DFT results

- tetragonal TlAgS (P4/nmm): HSE06+BSE median optical transition energy E_med 3.484 eV
- tetragonal CaMg2Sb2 (I4/mmm): r²SCAN median optical transition energy E_med 3.150 eV